DFT results

[LDA] a parallel bilayer of GaS sliding from AbbA BccB to AbbA CaaC stacking, at -2% biaxial strain, sites lettered from the bottom, anions in capitals (remark: not checked against measurements): C11 component of the monolayer's 2D stiffness tensor = 107.0 N/m, C12 component of the monolayer's 2D stiffness tensor = 29.1 N/m